Crystal  Case  Theory  Remark  Energy relative to bulk wurtzite (P63mc) and isolated H₂O at 0 K [meV per cation]
freestanding (101̄0)-oriented film of wurtzite GaN (P63mc, 6 cation layers thick)  double-sided adsorption, 5 H₂O per side per (2×1) cell of 33 Å²  r²SCAN on r²SCAN+rVV10 geometries  not checked against measurements  -261.7
freestanding (112̄0)-oriented film of wurtzite AlN (P63mc, 10 cation layers thick)  H₂O uptake: 3 per 27 Å² per face  r²SCAN on r²SCAN+rVV10 geometries  not checked against measurements  -408.2
freestanding (112̄0)-oriented film of wurtzite ZnO (P63mc, 10 cation layers thick)  H₂O uptake: 1 per 29 Å² per face  PBEsol on r²SCAN+rVV10 geometries  not checked against measurements  59.5